According to MACE-MPA-0 (machine-learned potential), BeHgZn3Te5 in Imm2 has a formation energy of -0.4 eV/atom.
At the r²SCAN level, NiPtPdCo6 in Cm (remark: doubtful: it includes the strain energy of another functional's geometry) shows a formation energy of 0.0 eV/atom.
At the HSE06 level, Zr2B in C2/m shows a formation energy of -0.5 eV/atom.
According to r²SCAN+D3(BJ), Ba2AuP in R-3m (remark: doubtful: it includes the strain energy of another functional's geometry) has a formation energy of -1.0 eV/atom.
According to r²SCAN, Ta3C2 in R-3c has a formation energy of -0.7 eV/atom.
According to PBEsol, PdNi2Pt3Ca3Ge6 in F222 has a formation energy of -0.7 eV/atom.
At the PET-OMat-S (machine-learned potential) level, Rh3Cu4 in I4/mmm shows a formation energy of 0.1 eV/atom.
According to r²SCAN, In3Al2As3Sb2 in Imm2 has a formation energy of -0.4 eV/atom.
At the PBEsol level, Ag3SbO4 in P4_122 (remark: doubtful: two programs disagree under PBEsol) shows a formation energy of -0.6 eV/atom.
According to r²SCAN, GeSiC2 in Ama2 has a formation energy of 0.9 eV/atom.
At the HSE06+D3(BJ) level, Hf2SeTe3 in Pm (remark: doubtful: it includes the strain energy of another functional's geometry) shows a formation energy of -1.1 eV/atom.
According to rMS-RPBEl, RuNi2Cu2 in R-3m (remark: doubtful: it includes the strain energy of another functional's geometry) has a formation energy of 0.1 eV/atom.